Simulation summary

We ran HSE06+D3(BJ) on 3R-NbS2 in R3m (+0.5% biaxial strain in the (0001) plane) and found that its cell volume per atom is 18 Å3/atom.
We ran DFT-HSE06 on CdK2S3TeTh in #6 and found that its effective mass of electrons is 0.59 m0.
We ran PET-OMat-S (machine-learned potential) on Bi2Fe in #140 (remark: without LO-TO splitting) and found that its highest Γ-point phonon frequency is 111 cm^-1.
We ran DFT-PBEsol on Cd4Hg2S3Se3 in #156 (at the lattice parameters of Hg2Zn4S3Se3) and found that its calculated Eg (direct) is 0.183 eV.